{"formula": "MnGe2Se4", "sg": "Pnma", "xc": "r2SCAN+rVV10", "crystal density [g/cm^3]": 4.94, "E_hull (compound itself excluded from the hull) [meV atom⁻¹]": 38, "cohesive energy per atom [eV/atom]": 3.62}
{"formula": "CrSe2", "sg": "P-3m1", "case": "j: 0.25, double counting: fixed, bands: pbesol, kelvin: 600", "xc": "PBEsol+DMFT at 600 K with J = 0.25 eV and a fixed double counting", "proportion of states on the magnetic ions at the poorer edge of the DMFT band gap, defined as 0 if the gap is absent or set by a broad band [%]": 0.00}
{"formula": "Y2Hf2O7", "sg": "Ama2", "case": "treated as non-magnetic", "xc": "r²SCAN", "average volume per atom [Å³ per atom]": 12.9}
{"formula": "InMo3Te3", "sg": "P6_3/m", "xc": "r2SCAN+rVV10", "average volume per atom [Å³ per atom]": 25.3}
{"formula": "Heusler Co2FeSi", "case": "u: 6.2, double counting: fixed, bands: r2scan, kelvin: 600", "xc": "r2SCAN+DMFT at 600 K with U = 6.2 eV and a fixed double counting", "proportion of states on the magnetic ions at the poorer edge of the DMFT band gap, defined as 0 if the gap is absent or set by a broad band [%]": 0.00}
{"formula": "RbCoCrF6", "sg": "C2/m", "xc": "r2SCAN+U", "shear modulus [GPa]": 29, "Young's modulus [GPa]": 74}
{"formula": "Co2MnSi", "sg": "Imm2", "case": "double counting: fixed, bands: r2scan, kelvin: 600", "xc": "r2SCAN+DMFT at 600 K with a fixed double counting", "proportion of states on the magnetic ions at the poorer edge of the DMFT band gap, defined as 0 if the gap is absent or set by a broad band [%]": 0.00, "mean persistent Mn moment (DMFT) [μB]": 2.63}
{"formula": "(120)-oriented MnTiO3 surface", "sg": "Pnma", "xc": "r²SCAN", "ionization potential [eV]": 5.62}
{"formula": "(001)-oriented ordered BaHf0.5Ti0.5O3 surface", "sg": "P4mm", "xc": "r²SCAN", "remark": "may be polar", "surface formation energy [J/m2]": 1.30}
{"formula": "Na4Ni5O10", "sg": "P-1", "xc": "r2SCAN+U", "remark": "the magnetic order is undecided", "total magnetic moment per atom [μ_B/atom]": 0.00}
{"formula": "Ta6Mo5Mn", "sg": "Immm", "xc": "r²SCAN", "average volume per atom [Å³ per atom]": 16.5}
{"formula": "(11-20)-oriented WC-type ZrTe surface", "xc": "r²SCAN", "surface formation energy [J/m2]": 1.10}
{"formula": "Ti5Te4", "sg": "I4/m", "xc": "PBEsol+DMFT at 600 K with a fixed double counting, paramagnetic", "paramagnetic DMFT band gap [eV]": 0.0, "DMFT mass enhancement 1/Z": 1.44, "coefficient of the T-linear electronic heat capacity per formula unit in DMFT [mJ/(mol K²)]": 23.6, "maximum DMFT instantaneous local moment √⟨m_z²⟩ [μB]": 1.75, "largest long-time local moment (z component, paramagnetic DMFT) [μB]": 0.40}
{"formula": "K3Ag3Bi2", "sg": "R-3m", "xc": "r2SCAN+rVV10", "bulk modulus K [GPa]": 22}
{"formula": "Li4Y3VO8", "sg": "C2", "xc": "r2SCAN+U", "maximum atomic magnetic moment μ_max [μB]": 1.56, "μ_0M_s [T]": 0.00, "magnetic energy difference ΔE = E_other − EFM (lowest-energy other order) [meV per magnetic atom]": -2}
{"formula": "CsHS2O7", "sg": "P-1", "xc": "r2SCAN+rVV10", "shear modulus [GPa]": 8, "Young's modulus [GPa]": 20}
{"formula": "LaMnSi", "sg": "P4/nmm", "case": "treated as non-magnetic", "xc": "r²SCAN", "average volume per atom [Å³ per atom]": 20.2}
{"formula": "4H-BaRuO3", "sg": "P63/mmc", "xc": "r²SCAN", "bulk modulus K [GPa]": 110}
{"formula": "S", "sg": "R-3", "xc": "derived from diffusion Monte Carlo on cohesion (with LDA's fixed nodes) and from the RPA on formation and cohesion (on r2SCAN's orbitals)", "amount by which the random phase approximation underestimates the cohesive energy [eV/atom]": 0.11}
{"formula": "Mn2Fe5Al", "sg": "P4/mmm", "case": "double counting: fixed, bands: pbesol, kelvin: 600", "xc": "PBEsol+DMFT at 600 K with a fixed double counting", "proportion of states on the magnetic ions at the poorer edge of the DMFT band gap, defined as 0 if the gap is absent or set by a broad band [%]": 0.00, "mean persistent Mn moment (DMFT) [μB]": 2.29}
{"formula": "Ho2O2Se", "sg": "I4/mmm", "xc": "GW (G0W0@HSE06)", "remark": "4f levels left out", "computed band gap [eV]": 3.78}
{"formula": "LaCuO3", "sg": "Pm-3m", "xc": "DFT (HSE06)", "Eg (HSE06 starting point for G₀W₀) [eV]": 1.55}
{"formula": "SbAsSe3", "sg": "Pnma", "xc": "r2SCAN+rVV10", "shear modulus [GPa]": 12, "Young's modulus [GPa]": 31}
{"formula": "(110)-oriented Rh2CuZn3 surface", "sg": "Cmmm", "xc": "r²SCAN", "workfunction [eV]": 4.31}